First-principles data

With SG4, we obtain for Sc₃In₃SnSe₈ (space group R3̄m, #166) (at 4 GPa) a calculated band gap of 0.00 eV.
With r2SCAN, we obtain for Ta₈AlP₃ (space group P422, #89) a density of states within about 0.4 eV of the Fermi level of 0.568 states/eV per atom.